DFT results

DFT (PBEsol) run on TaC, (11-20)-oriented film, roughly 8 Å in thickness, outermost Ta sites occupied by V (remark: doubtful) finished: density of states within about 0.2 eV of the Fermi energy = 0.403 states/eV per atom
DFT (PBE) run on TaW2Si6 (Fmmm), (001) surface, 20.7 Å film finished: density of states within about 0.2 eV of the Fermi energy = 0.379 states/eV per atom